Within HSE, NiO (I4/mmm, no. 139) (spins 120° spiral) is found to have a maximum spin magnetic moment on a single atom of 1.674 μB. In experiments on NiO (rock salt, Fm-3m), the ordered moment is 2 μB (for Ni).